Calculated properties

According to r2SCAN, the neutral point defect V_Au in tetragonal Sr₂Au (I4/mcm) (24-atom cell) has an average displacement of first-nearest-neighbor atoms away from the defect site of 0.040 angstrom and a largest displacement of a host atom of 0.076 angstrom.